Calculated properties

[RPBE + transition-state theory with r2SCAN vibrations] the Si vacancy on Si-terminated C11b WSi2(101), ideal cut, lowest-energy termination (remark: the same calculation in r2SCAN missed its lab check on pure metals' adatoms; this ideal face wouldn't be stable in equilibrium; may not be converged with the cell's size): log10 of the surface diffusion coefficient for mass transport times layer thickness, δD_s in cm³/s, at 100 °C across [010] for the stoichiometric crystal = -53.0, log10 of the surface diffusion coefficient for mass transport times layer thickness, δD_s in cm³/s, at 300 °C across [010] for the stoichiometric crystal = -37.4, log10 of the surface diffusion coefficient for mass transport times layer thickness, δD_s in cm³/s, at 400 °C across [010] for the stoichiometric crystal = -33.0